Simulation summary

Formula; Symmetry; Case; measured; Functional; Remark; Result
kotulskite (palladium monotelluride); P6₃/mmc, No. 194; +1.12% shear strain between [0001] and [1-100]; -; PET-MAD-S 1.6 (machine-learned potential); -; "elastic strain energy 0.131 meV atom⁻¹; shearing stress 0.146 GPa"
Cu2ZnPbS4; P-42m; -; -; r²SCAN; -; V/N 20.6 Å³/atom
bismuth selenoiodide (BiSeI); P2₁/m, No. 11; -; BiSeI (Pnma): optical gap 1.3 eV (light polarised E parallel to c); mBEEF; -; theoretical band gap 1.65 eV
BeOsSi; I4mm; -; -; HSE; -; electron effective mass m* 0.51 m_0
SnZrSSe3; P21/m; -; -; MVS; -; theoretical smallest direct gap 1.392 eV
Mg7Zn; P-6m2; +1% uniaxial strain along [1-100]; -; rVV10; doubtful; near-Fermi-level density of states (DOS, window half-width ≈ 0.2 eV) 0.338 states/eV per atom
InCo₅S₈; C2/m, No. 12; -; -; GGA-PBEsol; -; formation energy from the elements -0.48 eV per atom
Pt₄HgCu₅; P4/mmm, No. 123; -; -; OFR2; doubtful: it includes the strain energy of another functional's geometry; formation energy from the elements -0.07 eV per atom
MoIrCo5Al; Amm2; -0.5% biaxial strain in the (100) plane; -; MACE-MPA-0 (machine-learned potential); -; "elastic strain energy 0.772 meV atom⁻¹; average in-plane stress (tensile positive) -2.061 GPa"
Be₄Mg₂SeTe₅; Cm, No. 8; -; -; r²SCAN; -; mean Be-site bond distance (CN = 4) 2.470 Å
orthorhombic-I ZrO2; Pbca; -; -; r²SCAN; -; hole eff. mass (directional harmonic avg.) 2.187 m_0
MoGa; Pnma; -; -; r²SCAN; -; V/N 15.2 Å³/atom